Pd2InSe3 (P-3m1) by r²SCAN+rVV10 -> net magnetization 0.00 μ_B/atom
face-centered cubic zinc metal by DFT-r2SCAN -> formation energy from the elements 0.03 eV per atom
cubic ZnSc2O4 (Fd-3m) by DFT-r2SCAN -> formation energy from the elements -3.18 eV per atom
orthorhombic Zr2S (Pnnm) by DFT-r2SCAN -> V/N 18.7 Å^3/atom